A 2D slab of Ga₂SSe [No. 31] (1 layer) was studied in evGW0@PBEsol, where its calculated smallest direct gap equals 4.061 eV.

A neutral Nb self-interstitial in Nb₂PdSe₆ [No. 12] (27-atom cell, from the pure elements) was studied in DFT (r2SCAN) (remark: doubtful: it includes the strain energy of another functional's geometry), where its formation energy equals 0.5 eV.